Calculated properties

Crystal & Case & Functional & Mean nearest-neighbour (NN) spacing [Å] & Film thickness measured between the outermost atomic centers [Å] & Shortest nearest-neighbor distance [Å] \\
\hline
half-Heusler AsMnNi (110) surface & 4.0 Å film & PBE & 2.363 & 1.966 & 2.353 \\